Simulation summary

rev-vdW-DF2 gives P2 adsorbed on Ru(0001) (remark: a pose with a barely broken bond is lower; some starts fell apart, so it may be short-lived) a minimum adsorbate–surface P–Ru distance of 2.27 Å and an internal P-P bond length of the adsorbate of 2.21 Å.